Ga2BP3 [P3m1, #156]
functional: DFT (PBEsol)
stiffness matrix element C13: 48.31 GPa
stiffness matrix element C33: 239.7 GPa
stiffness matrix element C44: 59.42 GPa
isotropic Poisson ratio (VRH): 0.233
H_V (empirical estimate): 9.858 GPa
polycrystalline longitudinal elastic wave velocity v_l: 6.910 km/s